Calculated properties

Calculations on the (11-20) facet of 2H-copper(I) ferrite (space group #194) (top layer CuFeO₂, then CuFeO₂, from the bulk band edges) with DFT-HSE06 yield an E_vac − E_CBM of 3.5 eV.